Simulation summary

DFT-LDA gives Pt5InP (platinum indium phosphide) (P4/mmm) (remark: doubtful: it includes the strain energy of another functional's geometry) a formation energy of -0.46 eV per atom.
TM predicts that TaTiMoP3 (tantalum titanium molybdenum phosphide) (R3) has a formation energy of -0.98 eV per atom.
WC predicts that ordered IrSbSe0.75S0.25 (R3) (remark: doubtful: it includes the strain energy of another functional's geometry) has a formation energy of -0.50 eV per atom.
r2SCAN+SOC predicts that YTiN2 (yttrium titanium nitride) (R-3m) has a formation energy of -1.85 eV per atom.